{"formula": "Mo3Mn electrode on a-ZrO2", "xc": "r2SCAN with HSE06 band edges", "remark": "a learned potential made the glass; doubtful", "hole injection barrier [eV]": 3.875}
{"formula": "cubic trimolybdenum silicide (111)/rhombohedral Ge4As2Te7(0001) stack", "xc": "r2SCAN+rVV10 with HSE06 band edges", "remark": "this method failed a lab check: a barrier's change between two metals on one substrate", "hole injection barrier [eV]": -0.05}
{"formula": "crystalline HfNbN2 electrode on a-Al2O3", "xc": "r2SCAN with HSE06 band edges", "remark": "a learned potential made the glass; doubtful", "hole injection barrier [eV]": 3.314}
{"formula": "Mn3Ni electrode on a-HfO2", "xc": "r2SCAN with HSE06 band edges", "remark": "a learned potential made the glass; doubtful", "hole injection barrier [eV]": 3.683}
{"formula": "crystalline Ti3MoC4 electrode on a-HfO2", "xc": "r2SCAN with HSE06 band edges", "remark": "a learned potential made the glass; doubtful", "hole injection barrier [eV]": 3.656}
{"formula": "Ir3Al electrode on a-SiO2", "xc": "r2SCAN with HSE06 band edges", "remark": "a learned potential made the glass; doubtful", "hole injection barrier [eV]": 4.516}
{"formula": "rhenium(0001)/1L bismuth oxybromide junction", "xc": "r2SCAN+rVV10 with HSE06 band edges", "remark": "this method failed a lab check: a barrier's change between two contacts, against spectra", "hole injection barrier [eV]": 3.669}
{"formula": "interface between a-Lu2O3 and 4H-SiC", "xc": "r2SCAN with hybrid band edges", "remark": "a learned potential made the glass", "band offset VBM(4H-SiC) − VBM(Lu2O3) [eV]": 2.38}
{"formula": "crystalline Pd3Hf electrode on a-ZrO2, with 2 O/nm² at the interface", "xc": "r2SCAN with HSE06 band edges", "remark": "a learned potential made the glass; doubtful", "hole injection barrier [eV]": 3.704}
{"formula": "crystalline hafnium carbide electrode on a-Al2O3, with 2 O/nm² at the interface", "xc": "r2SCAN with HSE06 band edges", "remark": "a learned potential made the glass; doubtful", "hole injection barrier [eV]": 2.565}
{"formula": "zirconium electrode on a-HfO2", "xc": "r2SCAN with HSE06 band edges", "remark": "a learned potential made the glass; doubtful", "hole injection barrier [eV]": 4.371}
{"formula": "interface between a-Si0.8Ti0.2O1.71N0.19 and 4H-SiC", "xc": "r2SCAN with hybrid band edges", "remark": "a learned potential made the glass", "band offset VBM(4H-SiC) − VBM(Si0.8Ti0.2O1.71N0.19) [eV]": 2.382}
{"formula": "interface between a-AlSmO3 and gallium nitride", "xc": "r2SCAN with hybrid band edges", "remark": "a learned potential made the glass; 4f levels left out", "band offset VBM(GaN) − VBM(AlSmO3) [eV]": 1.169}
{"formula": "interface between a-Al0.7Ga0.3O1.5 and 4H-SiC", "xc": "r2SCAN with hybrid band edges", "remark": "a learned potential made the glass", "band offset VBM(4H-SiC) − VBM(Al0.7Ga0.3O1.5) [eV]": 2.939}
{"formula": "interface between a-Zr0.6Al0.4O1.8 and gallium nitride", "xc": "r2SCAN with hybrid band edges", "remark": "a learned potential made the glass", "band offset VBM(GaN) − VBM(Zr0.6Al0.4O1.8) [eV]": 1.256}
{"formula": "crystalline W3Nb electrode on a-HfSiO4, with 2 O/nm² at the interface", "xc": "r2SCAN with HSE06 band edges", "remark": "a learned potential made the glass; doubtful", "hole injection barrier [eV]": 4.354}
{"formula": "interface between a-Sc0.7Al0.3O0.91N0.39 and gallium nitride", "xc": "r2SCAN with hybrid band edges", "remark": "a learned potential made the glass", "band offset VBM(GaN) − VBM(Sc0.7Al0.3O0.91N0.39) [eV]": -0.052}
{"formula": "largely disordered NiZr electrode on a-Al2O3", "xc": "r2SCAN with HSE06 band edges", "remark": "a learned potential made the glass; doubtful", "hole injection barrier [eV]": 4.896}
{"formula": "Sb3Tl electrode on a-SiO2", "xc": "r2SCAN with HSE06 band edges", "remark": "a learned potential made the glass; doubtful", "hole injection barrier [eV]": 5.304}
{"formula": "hexagonal tungsten mononitride (10-10)/sillenite bismuth silicon oxide (110) stack", "xc": "r2SCAN+rVV10 with HSE06 band edges", "remark": "this method failed a lab check: a barrier's change between two metals on one substrate", "hole injection barrier [eV]": 1.33}
{"formula": "crystalline silver electrode on a-Al2O3", "xc": "r2SCAN with HSE06 band edges", "remark": "a learned potential made the glass; doubtful", "hole injection barrier [eV]": 4.078}
{"formula": "Ru3Sc electrode on a-ZrO2", "xc": "r2SCAN with HSE06 band edges", "remark": "a learned potential made the glass; doubtful", "hole injection barrier [eV]": 4.033}
{"formula": "interface between a-Ca0.7Hf0.3O1.3 and gallium nitride", "xc": "r2SCAN with hybrid band edges", "remark": "a learned potential made the glass", "band offset VBM(GaN) − VBM(Ca0.7Hf0.3O1.3) [eV]": 0.791}
{"formula": "Pt3Al electrode on a-HfO2", "xc": "r2SCAN with HSE06 band edges", "remark": "a learned potential made the glass; doubtful", "hole injection barrier [eV]": 3.108}